First-principles data

compound  theory  remark  thermochemical threshold at 0 K [eV]
OH⁻ formation via the gas-phase ion-pair process In(OH) + e → OH⁻ + In⁺ + e  ωB97M-V//ωB97X-D3(BJ)  not checked against measurements  8.05